[r2SCAN+D3(BJ)] C6H7NO3 [P21/m] (remark: doubtful): hole eff. mass (directional harmonic avg.) = 2.623 m₀
[r²SCAN] AgAuO2Pb [C2/c]: hole eff. mass (directional harmonic avg.) = 0.580 m₀, Voigt–Reuss–Hill shear modulus = 15.39 GPa, Hill-averaged Young's modulus = 42.06 GPa, isotropic Poisson ratio (VRH) = 0.366, vL (polycrystal) = 2.690 km/s